When AuVCl6 in P21/c is calculated with r2SCAN+U+rVV10, the mean atomic volume is 24.4 Å³ per atom.
When GeSiN2S in C2 is calculated with r2SCAN+rVV10, the E_f is -0.73 eV atom⁻¹.
When CuGaO3 in Ibca is calculated with r2SCAN meta-GGA, the E_f is -1.26 eV atom⁻¹.
When Ra6Bi2O11 in P1 is calculated with r2SCAN meta-GGA, the mean atomic volume is 20.6 Å³ per atom.
We ran r2SCAN+rVV10 on NbVS3 in P-1 and found that its net spin moment is 0.00 μB per atom.
We ran r2SCAN+rVV10 on Fe4S3 in Pmma and found that its maximum magnetic moment on an individual atom is 2.99 μ_B, its saturation magnetization is 0.00 T and its Fermi-level spin polarization magnitude is 0.00 %.
When AuHfTiO5 in Pmmn is calculated with r2SCAN+U, the maximum magnetic moment on an individual atom is 0.41 μ_B, the saturation magnetization is 0.00 T and the energy gain of the FM state over the most stable alternative spin configuration is -57 meV per magnetic atom.
We ran r2SCAN+rVV10 on MgZrAs2Se6 in Pmc21 and found that its calculated bandgap is 0.90 eV.
We ran r2SCAN+rVV10 on Mg3Rh2Sb4 in P3m1 and found that its E_f is -0.46 eV atom⁻¹.
When V3SnSb2 in P21/m is calculated with r2SCAN meta-GGA, the net spin moment is 0.00 μB per atom.
When Ga2GeTe4 in P21/m is calculated with r2SCAN+rVV10, the mean atomic volume is 30.4 Å³ per atom.
When La2MgIn in Pm-3m is calculated with r2SCAN meta-GGA, the net spin moment is 0.00 μB per atom.
When BaTcO3 in Pm-3m is calculated with r2SCAN meta-GGA, the maximum magnetic moment on an individual atom is 1.49 μ_B, the saturation magnetization is 0.00 T and the energy gain of the FM state over the most stable alternative spin configuration is -413 meV per magnetic atom.
When nickel orthosilicate spinel is calculated with r2SCAN+U, the ρ is 5.32 g/cc. As measured, it has a density of 5.35 g/cm³ (spinel, 298 K, X-ray).
When ThMn3Au2 in P6/mmm is calculated with r2SCAN meta-GGA, the maximum magnetic moment on an individual atom is 4.00 μ_B, the saturation magnetization is 0.00 T, the Fermi-level spin polarization magnitude is 0.00 % and the energy gain of the FM state over the most stable alternative spin configuration is -136 meV per magnetic atom.
We ran HSE06 hybrid DFT on NiVO2 in R-3m and found that its calculated bandgap is 2.02 eV.